First-principles data

cubic Mg4Te3Se in P-43m; r2SCAN+rVV10; shear modulus 14 GPa; Young's modulus 38 GPa
triclinic Ga7Cu8SbO16 in P1; r2SCAN; shear modulus 30 GPa; Young's modulus 81 GPa
stannite GaZn2CuSe4; r2SCAN; shear modulus 31 GPa; Young's modulus 81 GPa
tetragonal Sr-Mg-Cd compound SrMg2Cd9 in I4_1/amd; PBEsol; shear modulus 24 GPa; Young's modulus 63 GPa